| crystal | symmetry | method | result |
|---|---|---|---|
| Sr₂FeRuO₄ | I4/mmm | DFT (r2SCAN) | largest atomic moment 3.25 μB; magnetisation 0.00 T; lead of parallel spins over the best other order -9 meV per magnetic atom |
| GaRh₃O₆ | R3 | DFT (r2SCAN) | calculated band gap 1.4 eV |